Calculated properties

Calculations on a hydroxyl's O at interstitial H (charge +1) in amorphous InGaZnO4 (cooled at 270 K/ps) with r2SCAN with a full core hole (remark: such values missed their lab check; a learned potential made the glass; some sites include a lasting rearrangement of the glass) yield an O K-edge onset shift relative to the same atom without the defect, averaged over the 3 sites bonded to 2 In and 1 Zn of 2.06 eV, an O K-edge onset shift relative to the same atom without the defect, averaged over the 3 sites bonded to 1 In and 1 Ga of 2.05 eV, a shift of the onset of the O K-edge absorption (relative to the same atom without the defect, mean over the 3 sites where it's bonded to 1 In, 1 Ga and 1 Zn) of 1.69 eV, an O K-edge absorption centroid shift relative to the same atom without the defect, averaged over 16 sites of 0.99 eV, a minimum signed shift among 16 sites of the O K-edge NEXAFS centroid from that of the same atom in the defect-free cell of 0.32 eV and an O K-edge absorption centroid shift relative to the same atom without the defect, maximum over 16 sites of 1.53 eV.